Computed values

[HSE06@PBE] ordered MoSe0.5S1.5, two-dimensional crystal, +1.6% uniaxial strain along the shortest lattice vector, other dimensions fixed: calculated band gap = 2.14 eV
[GGA-PBE] NiAg3In8 [C2]: calculated band gap = 0.00 eV
[GW (G₀W₀@PBEsol)] BiScO3 (bismuth scandate) [R3c], -1.5% isotropic strain within the (0001) plane: calculated band gap = 4.03 eV
[GFN1-xTB (tight binding)] 3R-tungsten disulphide, -1.2% isotropic strain within the (0001) plane: calculated band gap = 1.82 eV; vs lab value: unstrained WS2 (3R, R3m): optical gap 2.07 eV
[PBEsol0] ordered In0.125Al0.875N [Pm], using the GaAl7N8 cell parameters: calculated band gap = 4.72 eV
[HSE06@PBE] CsCdClI2 [Pmmm]: calculated band gap = 2.52 eV
[MS2] Ge2SbGaTe5 [P3m1], +0.8% isotropic strain within the (0001) plane: calculated band gap = 0.00 eV
[PBE0] TiO2 (titania) [Fd-3m], +3% isotropic strain within the (001) plane: calculated band gap = 5.24 eV; vs lab value: unstrained TiO2 (phase not stated): band gap 3.2 eV (bulk)